Simulation summary

Task: estimate the r²SCAN+rVV10 on rescaled PBEsol geometries result for atomic I_ads on the (111) face of cubic copper (Cu) (Fm-3m, No. 225) (unreconstructed stepped (332) surface, 11.7 Å wide terraces, close-packed B steps with triangular microfacets, I adsorbed in hcp hollows at the step every 7.6 Å, each bound to 1 edge Cu and 2 terrace Cu) (remark: not checked against measurements).
Answer: E − E(most stable terrace site) -0.09 eV

Task: estimate the DFT (PBEsol) result for adsorbed atomic S on the (110) surface of Mo (Im-3m) (unreconstructed, with the step along [1-11], on the vicinal (5 4 -1) surface with terraces 11.5 Å wide, one S per 8.1 Å of step, with S at the step, bonded to 1 Mo of the terrace, 1 Mo of the step's edge and 2 Mo of the step's foot) (remark: not checked against measurements).
Answer: E − E(most stable terrace site) 0.09 eV

Q: What does RPBE on rescaled PBEsol geometries give for atomic H_ads on the (111) face of cubic rhodium (Rh) (Fm-3m, No. 225) (non-reconstructed (332) vicinal, 12.3 Å terraces between close-packed type-B steps with triangular microfacets, H binding to 2 Rh on the step edge and 1 at the step bottom, H–H spacing 8.0 Å along the step) (remark: not checked against measurements)?
A: The E − E(most stable terrace site) is 0.10 eV.